Simulation summary

Crystal	System	Functional	Remark	Cation layer 1–2 spacing (numbering from the higher-E$_{vac}$ side) [Å]	Cation layer 2–3 spacing (numbering from the higher-E$_{vac}$ side) [Å]	Cation layer 3–4 spacing (numbering from the higher-E$_{vac}$ side) [Å]	Cation layer 4–5 spacing (numbering from the higher-E$_{vac}$ side) [Å]	Cation layer 5–6 spacing (numbering from the higher-E$_{vac}$ side) [Å]	Cation layer 6–7 spacing (numbering from the higher-E$_{vac}$ side) [Å]
a free-standing (110) film of 8 cation layers cut from cubic (fluorite, Fm-3m) CeO2	with 2 HCl taken up on each face per 42 Å² cell	r2SCAN+rVV10	not checked against measurements; sensitive to the arrangement of H	1.851	1.940	1.914	1.923	1.914	1.939